Within DFT-HSE06, Feᵢ diffusion in m-HfO₂ (path: the lowest for long-range travel within one plane, charge 0) (remark: the supercell may bias an open shell's anisotropy; not checked against measurements) is found to have a ∂E_m/∂ε_biax in the (001) plane, tensile strain positive of -151 meV/% and a strain derivative of the migration barrier for uniaxial stress along [100] (tensile strain positive) of -24 meV/%.